Cu3Mg [Pm-3m, no. 221] by DFT (LDA) (remark: doubtful) -> ⟨vF⟩ 10.57 10⁵ m/s
elemental phosphorus [I4/mmm, no. 139] by DFT (LDA) (remark: doubtful) -> ⟨vF⟩ 13.22 10⁵ m/s
CaZn [Cmcm, no. 63], sheared by +1.2% between the [100] and [010] axes by DFT-PBEsol (remark: doubtful) -> ⟨vF⟩ 4.464 10⁵ m/s
elemental silicon [R-3m, no. 166] by rev-vdW-DF2 (remark: doubtful) -> ⟨vF⟩ 14.68 10⁵ m/s
Sr2PtAg [R3m] by r²SCAN+SOC (remark: doubtful) -> ⟨vF⟩ 4.626 10⁵ m/s
elemental antimony [R-3m, no. 166] by HSE06+D3(BJ) (remark: doubtful) -> ⟨vF⟩ 7.001 10⁵ m/s
RuCuPtAl [F-43m, no. 216] by WC -> ⟨vF⟩ 2.411 10⁵ m/s, spin polarization around the Fermi energy -12.45 %
CaAu2 [P6/mmm, no. 191] by OFR2 (remark: doubtful) -> ⟨vF⟩ 8.880 10⁵ m/s
MoPt3 [Pm-3m], -1.5% biaxial strain in the (001) plane by AM05 (remark: doubtful) -> ⟨vF⟩ 2.871 10⁵ m/s, E(ε) − E(0) 5.836 meV/atom, mean biaxial stress (tension positive) -4.741 GPa
L12 Fe3Pt [Pm-3m], +4.5% uniaxial strain along [110], other dimensions held by v2-sregTM -> ⟨vF⟩ 3.165 10⁵ m/s, spin polarization around the Fermi energy -69.00 %, largest single-site spin moment (m_max) 2.898 μB [experiment: unstrained Fe3Pt (ordered fcc, Pm-3m): ordered moment = 2.7 μB (for Fe)]
PtCu3 [Pm-3m, no. 221], uniaxial ε_[110] = +3%, ε⊥ = 0 by r²SCAN-L (remark: doubtful) -> ⟨vF⟩ 5.715 10⁵ m/s
hcp elemental tantalum [P63/mmc, no. 194] by DFT-r2SCAN (remark: doubtful) -> ⟨vF⟩ 4.632 10⁵ m/s